Q: What does r2SCAN give for MgAu3 in P63/mmc?
A: The enthalpy of formation is -0.4 eV per atom.

Task: estimate the r2SCAN result for LaCuOTe (lanthanum copper oxytelluride) in P4/nmm.
Answer: enthalpy of formation -2.1 eV per atom

Q: What does HSE06 give for stannite Cu2ZnSiTe4 in I-42m?
A: The minimum vertical separation between the two lowest conduction bands near the CBM (HSE06, up to 5 eV) is 0.76 eV.

Q: What does HSE06 give for Y2O2Se (yttrium oxyselenide) in P-3m1 (temperature: 300)?
A: The largest principal value of the lattice thermal conductivity tensor at 300 K (HSE06, phonon BTE) is 14.75 W m⁻¹ K⁻¹, the average isotopically pure lattice thermal conductivity at 300 K (BTE, HSE06) is 14.71 W m⁻¹ K⁻¹, the proportion of heat-carrying phonon scattering due to 4-phonon interactions at 300 K (Peierls-Boltzmann equation, HSE06 hybrid functional) is 5.1 %, the phonon mean-free-path at a normalised accumulated thermal conductivity of 0.5 at 300 K (Peierls–Boltzmann equation, HSE06) is 36.8 nm, the 300 K lattice thermal conductivity (LTC) along a from the Peierls–Boltzmann equation using HSE06 is 14.75 W m⁻¹ K⁻¹ and the bb component of the lattice thermal conductivity tensor at 300 K (BTE with HSE06 force constants) is 14.75 W m⁻¹ K⁻¹.

Task: estimate the r2SCAN result for BiZrRuO6 in P312.
Answer: mean free path above which phonons carry half of the heat at 300 K (Boltzmann transport, r²SCAN) 5.2 nm and four-phonon scattering rate of heat-carrying phonons normalized to their total rate at 300 K (Boltzmann equation, r2SCAN functional) 17.8 %

Task: estimate the r²SCAN+rVV10 result for In3Se2 in R-3m.
Answer: ω_p (E ∥ a) 3.32 eV, plasma frequency along the b axis 3.32 eV, plasma frequency ω_p along c 2.76 eV and max. eigenvalue of the ω_p tensor 3.32 eV

Q: What does Boltzmann equation in r²SCAN, with Mg's mass set to 200.6 give for Cu2MgSiSeS3 in Cm (temperature: 300, mass of: Mg, mass: 200.6)?
A: The share of κ_lat due to interband phonon tunnelling at 300 K (r2SCAN, Boltzmann equation, mass substitution on one element) is 1.80 %, the four-phonon scattering fraction for heat-carrying modes at 300 K from the Boltzmann transport equation with r2SCAN and an altered atomic mass for one element is 13.1 %, the κ-weighted median phonon MFP at 300 K with mass substitution on one element (Boltzmann transport, r2SCAN meta-GGA) is 174.7 nm, the r2SCAN phonon thermal conductivity in the a direction at 300 K from Boltzmann transport theory with one element's mass artificially altered is 4.95 W m⁻¹ K⁻¹, the b-direction κ_ph at 300 K from the Peierls–Boltzmann equation at the r²SCAN level, with one element assigned a different atomic mass is 4.88 W m⁻¹ K⁻¹ and the c-axis lattice thermal conductivity at 300 K from the Boltzmann transport equation in r2SCAN with the atomic mass of one element altered is 4.29 W m⁻¹ K⁻¹.

Q: What does HSEsol give for Ba3SeO6 in R-3?
A: The total magnetic moment per atom is 0.0 μB per atom.